Crystal  Symmetry  Theory  Result
Sr2DySbO6  P21/c  r2SCAN  Dy 5d electron count per atom (filled states) 1.3; centre of gravity of the occupied Dy 5d states with respect to the top of the valence band -2.16 eV; Sb 5s electron count per atom (filled states) 0.7; centre of gravity of the occupied Sb 5s states with respect to the top of the valence band -7.00 eV; Sb 5p electron count per atom (filled states) 1.1; centre of gravity of the occupied Sb 5p states with respect to the top of the valence band -3.81 eV
Sc3HfC2Se2  P3m1  r2SCAN  incompressibility 134 GPa
cubic TlAg3VSe4  P-43m  HSE06  calculated smallest valence-to-conduction band separation at the same k-point 1.63 eV
monoclinic Zr2Ti4Zn3C3  C2/c  r2SCAN  plasma frequency 2.42 eV; rms Fermi velocity ⟨v_F²⟩^(1/2) 2.41 ×10⁵ m/s; resistivity–mean free path product (ρλ) 23.3 ×10⁻¹⁶ Ω m²; minimum plasma frequency 1.50 eV; max. plasma freq. 2.82 eV; resistivity–mean free path product along the best axis 18.3 ×10⁻¹⁶ Ω m²